Computed values

optB88-vdW run on Cu₇Ge (space group Fm-3m) finished: formation energy = 0.02 eV/atom
AM05 run on Mg₃Y₆Al₂In (space group Immm) (remark: doubtful: it includes the strain energy of another functional's geometry) finished: formation energy = -0.32 eV/atom
r²SCAN-L run on K2NaBi (space group P63/mmc) finished: formation energy = -0.49 eV/atom
HSE06 run on AgHg₂GaS₄ (space group I-42m) finished: formation energy = -0.44 eV/atom
rSCAN run on CaNb2Ir2 (space group I4/mmm) finished: formation energy = -0.56 eV/atom
r²SCAN+SOC run on CsGeSbI₆ (space group P312) finished: formation energy = -0.80 eV/atom
r²SCAN+SOC run on W₄Rh (space group I4/m) finished: formation energy = 0.18 eV/atom
RPA@r²SCAN run on ZrVGe (space group I4/mmm) finished: formation energy = -0.75 eV/atom